Computed values

- MgLu2S4 thiospinel: r²SCAN compression modulus 70 GPa